First-principles data

LAK on r²SCAN geometries gives AlN (P63mc) with Sn on 2.78% of the Al sites (1.3×10²¹ cm⁻³) (periodic array of neutral dopants, at the undoped r2SCAN lattice, no spin-orbit coupling) (remark: not checked against measurements) a mean energy of the majority-spin Sn p level in the conduction band (above the valence band edge) of 5.70 eV, a bottom of the majority-spin Sn p level in the conduction band (above the valence band edge) of 5.50 eV, a top of the majority-spin Sn p level in the conduction band (above the valence band edge) of 5.88 eV, a filling of the majority-spin Sn p level in the conduction band of 0.0 % and a share on Sn of the majority-spin Sn p level in the conduction band of 37 %.